Calculated properties

PBEsol on rescaled r2SCAN geometries predicts that a self-supporting film (orientation (110), thickness 1.12 nm) of W in Im-3m, #229 (thickness: 5 atomic layers, adsorbate: H (ordered, top side only), coverage: 7 atoms/nm²) (remark: not checked against measurements) has an adsorption energy per H atom relative to ½ H2 (negative = bound, no ZPE) of -0.91 eV.

RPBE on rescaled r2SCAN geometries predicts that a self-supporting film (orientation (111), thickness 3.08 nm) of Rh in Fm-3m, #225 (thickness: 14 atomic layers, adsorbate: H (ordered, top side only), coverage: 8 atoms/nm²) (remark: not checked against measurements) has an adsorption energy per H atom relative to ½ H2 (negative = bound, no ZPE) of -0.37 eV.